- germanium carbide (space group Cm), Sb replacing Ge (site 5 of 5), 1 of 15 replaced: DFT-r2SCAN unit cell dimension a 5.642 Å, lattice parameter b 3.257 Å, cell length c 13.44 Å, average distance from the impurity site to the 4 nearest atoms 2.123 Å, change in cell volume per atom 2.490 %
- Al2CuMg, slab cut parallel to the (001) plane, thickness ≈ 11 Å, Ga substituted for the outermost Al: DFT-PBEsol average nearest-neighbour interatomic distance 2.531 Å, thickness between the outermost atoms 9.749 Å, nearest-neighbour separation between a substitutional atom and the host film 2.485 Å
- alpha-bismuth, (10-11) slab, slab thickness = 11.3 Å: DFT-PBE (remark: doubtful) electronic density of states near the Fermi level (within about 0.2 eV) 0.183 states/eV per atom
- Ge2Si3 (space group P-1), In substituting for Ge (next to 2 Ge and 2 Si), 1 in 16: DFT-r2SCAN (remark: doubtful) substitution energy E_sub 0.9 eV
- In (space group Im-3m), (110) surface, 8.1 Å film: RPBE (remark: doubtful: it includes the strain energy of another functional's geometry) surface energy γ 0.2 J m⁻²; vs measured: In (I4/mmm): mean surface energy 0.63 J/m² (generally measured just below the melting point)
- STe2Zr3 (space group R32): DFT (LDA) calculated band-gap energy 0.0 eV
- scandium aluminate (space group R32), P replacing O (next to 2 Al and 2 Sc), 1 of 24 replaced: DFT-PBE net spin magnetic moment per cell 1 Bohr magnetons, max. atomic spin moment ms 0.312 Bohr magnetons
- diamond (carbon), (111) slab, hydrogen-terminated film, 8.2 Å thick: DFT-PBEsol E_vac − E_CBM 0.8 eV
- CSi3 (space group P3m1), (11-20) surface, 10.1 Å film: DFT-PBEsol surface energy γ 0.6 J m⁻²
- Be8Cu2MgCd (space group P-4m2), Au substituting for Cu, 1 in 8: SevenNet-0 (machine-learned potential) substitution energy E_sub -0.5 eV
- BPS3O (space group P1): MACE-MPA-0 (machine-learned potential) mean atomic volume 18 A^3/atom
- HfS2Se2Sn, neutral Sn antisite on the S site in a sheet, 36 atoms/cell: DFT-r2SCAN electronic density of states near the Fermi level (within about 0.4 eV) 0.109 states/eV per atom